DFT results

* (100)-oriented Ti2SiGe surface (C2/m), d_slab = 6.5 Å: PET-OMAD-S (machine-learned potential) specific surface energy 1.1 J m-2
* In3PAs2 (P3m1), (11-20) surface, 4.2 Å film: PBEsol specific surface energy 0.5 J m-2
* (11-20)-oriented InGaPSb surface (P3m1), d_slab = 8.4 Å: PBE (remark: doubtful: it includes the strain energy of another functional's geometry) specific surface energy 0.2 J m-2
* (0001)-oriented α-Co surface, d_slab = 14.1 Å: PBE specific surface energy 2.1 J m-2 [experiment: Co (β (HCP), P63/mmc): mean surface energy 2.1 J/m²]
* (11-20)-oriented MgCd2ZnS4 surface (P3m1), d_slab = 6.0 Å: PBEsol specific surface energy 0.5 J m-2
* (010)-oriented GeSiN2O surface (Cm), d_slab = 6.0 Å: RPBE (remark: doubtful: it includes the strain energy of another functional's geometry) specific surface energy 1.7 J m-2
* (110)-oriented BaCaSi4 surface (C222_1), d_slab = 13.0 Å: WC (remark: doubtful: it includes the strain energy of another functional's geometry) specific surface energy 0.8 J m-2
* (100)-oriented TiMo surface (Cmmm), d_slab = 7.9 Å: EAM (force field) specific surface energy 2.0 J m-2
* (0001)-oriented Sc2O3 surface (R-3c), d_slab = 7.1 Å: vdW-DF2 (remark: doubtful: it includes the strain energy of another functional's geometry) specific surface energy 1.7 J m-2
* (110)-oriented monoclinic Nb6C5 surface, d_slab = 9.1 Å: PBE specific surface energy 2.7 J m-2
* (001)-oriented rock salt EuO surface, d_slab = 5.1 Å: LDA (remark: doubtful: it includes the strain energy of another functional's geometry) specific surface energy 0.7 J m-2
* Ta3Nb (Cmmm), (010) surface, 4.7 Å film: PBEsol (remark: doubtful: it includes the strain energy of another functional's geometry) specific surface energy 2.5 J m-2
* (10-10)-oriented HfZr2N3 surface (P-3m1), d_slab = 5.5 Å: PBEsol specific surface energy 2.9 J m-2
* (0001)-oriented Ru surface, d_slab = 17.2 Å: PBEsol+SOC (remark: doubtful: it includes the strain energy of another functional's geometry) specific surface energy 3.0 J m-2
* (001)-oriented CaCl2-type CaBr2 surface, d_slab = 4.3 Å: PBE+D3(BJ) (remark: doubtful: it includes the strain energy of another functional's geometry) specific surface energy 0.4 J m-2
* (010)-oriented TaWSi4 surface (Cmmm), d_slab = 15.9 Å: SevenNet-0 (machine-learned potential) specific surface energy 1.2 J m-2
* (11-20)-oriented MgZn3O4 surface (R3m), d_slab = 4.8 Å: PBE+D3(BJ) (remark: doubtful: it includes the strain energy of another functional's geometry) specific surface energy 1.4 J m-2
* (101)-oriented CsMn2P2 surface (I4/mmm), d_slab = 7.4 Å: PBE specific surface energy 0.7 J m-2
* (100)-oriented Ti2Si3Ge surface (C2), d_slab = 8.5 Å: optB88-vdW (remark: doubtful: it includes the strain energy of another functional's geometry) specific surface energy 1.7 J m-2
* (10-11)-oriented Rb2CO3 surface (P6_3/mcm), d_slab = 4.1 Å: r2SCAN specific surface energy 0.1 J m-2
* (110)-oriented fluorite-type NiSi2 surface, d_slab = 11.4 Å: revPBE (remark: doubtful: it includes the strain energy of another functional's geometry) specific surface energy 1.0 J m-2
* (100)-oriented rutile HfO2 surface, d_slab = 12.0 Å: LDA (remark: doubtful: it includes the strain energy of another functional's geometry) specific surface energy 1.6 J m-2
* (110)-oriented Ni surface, d_slab = 7.3 Å: PBEsol specific surface energy 2.7 J m-2 [experiment: Ni (Fm-3m): mean surface energy 2.28 J/m² (crystal-vapor)]
* (101)-oriented BaMn2P2 surface (I4/mmm), d_slab = 10.8 Å: PBEsol specific surface energy 1.4 J m-2